Simulation summary

Formula  Symmetry  System  Method  Calculated electronic band gap [eV]
BaCrSb2  #139  -2.25% uniaxial strain along [001], other dimensions held  DFT (PBEsol)  0.0